Simulation summary

Within PBEsol+DMFT, TaRuCoGa [F-43m] (-2% biaxial strain in the (111) plane) is found to have a computed band gap of 0.00 eV.
GeGa4STe6 [#164] was studied in HSE06 hybrid DFT, where its computed band gap equals 0.00 eV.
AgSbSeS [#160] was studied in PBEsol+SOC, where its computed band gap equals 0.00 eV.
Within HSE06 hybrid DFT, Cd2Zn3Te5 [I-4m2] is found to have a computed band gap of 1.84 eV. Experimentally, Cd0.4Zn0.6Te (alloy, zincblende, F-43m) has an optical gap of 1.7 eV (film, direct, thermally evaporated, annealed at 400 C in Ar, UV-VIS-NIR spectroscopy).
L10 CoPt [P4/mmm] (+1% uniaxial strain along [001], other dimensions held) was studied in HSE06 hybrid DFT, where its computed band gap equals 0.00 eV. Measurements on unstrained CoPt (phase not stated) find a band gap of 0 eV (metallic, no gap).
Ga6TeSe2S3 [#156] was studied in HSE06+D3, where its computed band gap equals 0.93 eV.
Sc2FeZn4Ge2 [#139] was studied in HISS, where its computed band gap equals 0.00 eV.
Re2SSeTe2 [#156] was studied in MN12-SX, where its computed band gap equals 0.00 eV.
Within HSE06 hybrid DFT, CsO2Cl [#63] is found to have a computed band gap of 4.38 eV.
Np2Pt2Sn [P4/mbm] was studied in HSE06 hybrid DFT, where its computed band gap equals 0.00 eV.
Within r2SCAN meta-GGA, Mn2Co3NiAu2N [Fmm2] (-2.25% biaxial strain in the (001) plane, other dimensions held) is found to have a computed band gap of 0.00 eV.
Within SCAN, ordered Ba0.8Ca0.2Te [#166] is found to have a computed band gap of 1.88 eV.
Within TASK, BaFeGeO6 [#149] (fixed BaRuGeO6 cell) is found to have a computed band gap of 0.00 eV.
Within HSE06+D3(BJ), NbWS2Se2 [Pm] is found to have a computed band gap of 0.00 eV.
Within HSE12s+SOC, HfTa2N [#129] is found to have a computed band gap of 0.00 eV.
Within HSE06 hybrid DFT, SnGeSTe [#6] (ε_[010] = -1.5%, uniaxial) is found to have a computed band gap of 0.72 eV.
Within DFT (PBEsol), YPd2Pb2 [#139] is found to have a computed band gap of 0.00 eV.
Within evGW0@PBEsol, BiF3 [#63] is found to have a computed band gap of 7.25 eV.
BP [P63/mmc] (-1.5% biaxial strain in the (0001) plane) was studied in B1WC, where its computed band gap equals 1.26 eV. As measured, unstrained BP (zinc blende, F-43m) has a band gap of 2.0 eV.
Within HSE06 hybrid DFT, Ba2PbTe3 [P-3m1] (+2% biaxial strain in the (0001) plane, other dimensions held) is found to have a computed band gap of 2.21 eV.
TiRh2Al5 [#8] was studied in TM, where its computed band gap equals 0.00 eV.
Within revPBE0, SrLi2Se2 [#141] is found to have a computed band gap of 4.08 eV.
Within OFR2, Co2Sb3 [#167] (fixed Mo2Sb3 cell) is found to have a computed band gap of 0.00 eV.
Hf3Al5 [#47] (fixed Hf3Ga5 cell) was studied in DFT (PBEsol), where its computed band gap equals 0.00 eV.